Calculated properties

According to PET-MAD-S 1.6 (machine-learned potential), a neutral missing S atom (site 2 of 5) in Pb7S5SeTe in No. 8 (42-atom supercell, referenced to the pure elements) has an energy of formation of 2.55 eV.
At the r²SCAN level, Bi substituting for Sn in Pb3SnO6 in R-3 (1 in 4) shows an energy of substitution of 2.60 eV.